First-principles data

With TASK, we obtain for O interstitial near the amorphous La₂O₃/amorphous SiO₂ interface (at a depth of 4.4 Å in amorphous La₂O₃ from interface 1, first shell of 2 La + 1 Si for defect charge +2 and 2 La + 1 Si for -2) (remark: one site in one model; a metastable level in HSE06; includes a wider rearrangement of the stack; the defect moves or rebonds away from this site; the same calculation in HSE06 missed its lab check) an ε(0/-1) − E_VBM, a-La₂O₃ of 1.44 eV.

With HSE06, we obtain for an O vacancy near the interface of amorphous La2O3 on amorphous HfO2 (4.9 Å into the amorphous La2O3 from interface 1, at a site bonded to 4 La) (remark: one site in one model; the glass itself may hold the carrier; this method missed its lab check) an ε(0/-1) − E_VBM, a-La₂O₃ of 4.38 eV, a depth of the (0/-1) defect level below the conduction band edge of amorphous La₂O₃ of 0.35 eV, an ε(0/-1) − E_VBM, a-HfO₂ of 5.09 eV, a depth of the (0/-1) defect level below the conduction band edge of amorphous HfO₂ of 0.47 eV, an ε(-1/-2) − E_VBM, a-La₂O₃ of 4.57 eV and a depth of the (-1/-2) defect level below the conduction band edge of amorphous La₂O₃ of 0.16 eV.